DFT results

rMS-RPBEl run on HfC2 (P6/mmm) finished: calculated bandgap energy = 0.00 eV
DFT (PBEsol) run on Ga2AlAg3Au3Y3 (Imm2) finished: calculated bandgap energy = 0.00 eV
DFT (LDA) run on LuSc2LaO6 (P3m1), keeping the LaY2LuO6 lattice finished: calculated bandgap energy = 3.22 eV
DFT (PBEsol) run on Ag2Ca3Si (P4/mmm), keeping the Ca3Ag2Ga lattice finished: calculated bandgap energy = 0.00 eV
DFT (PBEsol) run on Zr3V2Zn (P4/mmm), on the lattice of Zr3Ti2Zn finished: calculated bandgap energy = 0.00 eV
DFT (r2SCAN) run on InBaAs (P3m1), keeping the BaInSb lattice finished: calculated bandgap energy = 0.89 eV
HSE06+D3(BJ) run on Sn3TeS2Se3 (P3m1), keeping the Pt3TeS2Se3 lattice (remark: doubtful: it relaxed to a cell whose proportions differ from the given one's by over 8%) finished: calculated bandgap energy = 0.00 eV
r²SCAN+D3(BJ) run on zinc tin arsenide (P-4m2) (remark: doubtful: the gap is so narrow that the bands may be crossed or inverted) finished: calculated bandgap energy = 0.11 eV [lab value: ZnSnAs2 (I-42d): band gap = 0.7 eV]
PBE0-1/3 run on Ge3SSeTe (Cm) (remark: doubtful: it relaxed to a cell whose proportions differ from the given one's by over 8%) finished: calculated bandgap energy = 1.55 eV
HISS run on PbNi3 (Pm-3m), keeping the Pt3Pb lattice finished: calculated bandgap energy = 0.00 eV
hybrid DFT (HSE06) run on magnesium selenate (I-4), (001)-plane biaxial strain: +1.5%, cell clamped out of plane finished: calculated bandgap energy = 6.25 eV
vdW-DF3-opt2 run on Al4CuIr2 (R-3m) finished: calculated bandgap energy = 0.00 eV